Simulation summary

r²SCAN+rVV10 shifted to the HSE06 gap run on Na₂BaAg₂Sb₂ (R-3m) finished: theoretical onset–gap separation (E_onset − E_gap) = 0.53 eV, threshold energy for direct absorption of 10 per micrometer = 1.75 eV, direct contribution to the absorption coefficient at 589 nm = 28 per μm, ideal solar cell efficiency for a 0.5 μm thick absorber with direct absorption only = 3.6 %
r²SCAN+rVV10 run on SrCuInTe₃ (P2₁/m) finished: volume = 30 Å³ per atom
r²SCAN+U run on Sr₂LaV₃O₉ (C2/m) finished: elastic constant C11 = 340 GPa, elastic constant C12 = 115 GPa, elastic constant C13 = 119 GPa, elastic constant C22 = 325 GPa, elastic constant C23 = 104 GPa, elastic constant C33 = 329 GPa
r²SCAN+rVV10 run on Bi₂Te₇Cl₈ (P-1) finished: bulk elastic modulus = 23 GPa
r²SCAN+rVV10 run on CsAs₄O₆I (P6/mmm) finished: enthalpy of formation = -1.4 eV atom⁻¹
r²SCAN run on Sm₂Fe₃Si₅ (P4/mnc) finished: first-neighbor distance r(Fe–Si) = 2.33 Å, first-neighbor distance r(Sm–Si) = 2.80 Å
r²SCAN+rVV10 run on SrLa₄Y₃Te₈ (R-3m) finished: volume-normalized absorption cross section of a small nanosphere in water (400–700 nm) = 18 μm²/μm³, volume-normalized absorption cross section of a small nanosphere in water (700–1350 nm) = 24 μm²/μm³
r²SCAN run on Zr₅CuZn₄ (P4/mmm) finished: N_4d(EF) of Zr in states/(eV·Zr atom) = 1.00, N_3d(EF) of Cu in states/(eV·Cu atom) = 0.32, N_3d(EF) of Zn in states/(eV·Zn atom) = 0.008
r²SCAN+rVV10 run on ZrTeSe4 (C2/m) finished: volume = 27 Å³ per atom
r²SCAN run on BaCa₂LaNi (P4/mmm) finished: mean net atomic charge of Ba from Bader analysis = 0.51 e, mean net atomic charge of Ca from Bader analysis = 1.11 e, mean net atomic charge of La from Bader analysis = 0.11 e, mean net atomic charge of Ni from Bader analysis = -2.63 e
r²SCAN + spin-orbit coupling run on C₈H₈N₂ (P2₁2₁2₁) finished: valence-band spin splitting = 0.00 meV, conduction-electron spin splitting = 0.00 meV
r²SCAN run on LaIr₂GeP (P4/nmm) finished: bulk elastic modulus = 179 GPa